We ran HSE06 on r²SCAN geometries on an O atom (bonded to 2 In and 2 Zn; to 2 In and 1 Zn without the defect; 3.40 Å from the defect) at an O vacancy (charge +2; the missing O was bonded to 1 In, 1 Ga and 1 Zn; nearest metals Zn at 2.2 Å, Ga at 3.0 Å, Zn at 3.4 Å, In at 3.4 Å and Zn at 3.4 Å) in low-density a-InGaZnO$_4$ (ρ = 5.24 g/cm³) (remark: such values missed their lab check; a learned potential made the glass; the structure isn't a minimum in HSE06; includes a lasting rearrangement of the glass) and found that its electric quadrupole coupling constant C_Q of the O-17 nucleus is 3.16 MHz.